{"compound": "Ni(CH2CHCH2)2 adsorbed on Ni-terminated δ-Ni2Si(100) (axes b < a < c)", "method": "RPBE//rev-vdW-DF2", "remark": "the same calculation in rev-vdW-DF2 missed its lab check on binding energies", "adsorption free energy in the harmonic approximation at 200 °C and 10 Pa [eV]": 0.00, "adsorption free energy in the harmonic approximation at 300 °C and 10 Pa [eV]": 0.28, "adsorption free energy in the harmonic approximation at 400 °C and 10 Pa [eV]": 0.57}
{"compound": "H transfer from adsorbed HCHO to the surface, leaving adsorbed HCO, on Ru(0001) already bearing 1.9 MeCp ligands per square nanometer", "system": "simulation cell of 1.59 nm² in the surface plane", "method": "harmonic transition-state theory on optB88-vdW//rev-vdW-DF2", "remark": "the same calculation in rev-vdW-DF2 missed its lab check on clean surfaces' barriers; an adsorbed state may be short-lived", "base-10 logarithm of the per-site reverse rate constant in s⁻¹ at 300 °C and unit coverages": 7.0}
{"compound": "Pca2_1 Hf₀.₅Zr₀.₅O₂:(La,Gd) with 3.12% La and 3.12% Gd on the cation sublattice and 1.56% charge-compensating V_O on the O sublattice", "system": "unstressed, one Hf₁₅Zr₁₅LaGdO₆₃ SQS, uniform polarization inversion, SA-type oxygen displacement across the cation planes, Pbcm structure on the path", "method": "r2SCAN+rVV10", "remark": "this method missed its lab check; real films switch at far lower fields", "forward intrinsic coercive field (maximum-slope estimate from the switching path) [MV/cm]": 16.1, "ideal coercive field from the steepest point of the switching energy profile, backward [MV/cm]": 16.6}
{"compound": "Si2N2O", "space_group": "Cmc21", "system": "F on O's site next to P on Si's site, charge +1, spin 1/2, about C1 symmetry, nucleus: N with 1 P at 1.65 Å and 2 Si at 1.77 to 1.78 Å, 1.65 Å from the atom with the most spin", "method": "DFT-HSE06", "smallest-magnitude principal value of the ¹⁴N hyperfine tensor [MHz]": 9.05, "¹⁴N A-tensor eigenvalue of intermediate magnitude [MHz]": 9.31, "largest-magnitude principal component of the nitrogen-14 hyperfine interaction [MHz]": 32.1, "core-polarization contribution to the ¹⁴N isotropic hyperfine coupling constant [MHz]": -7.25}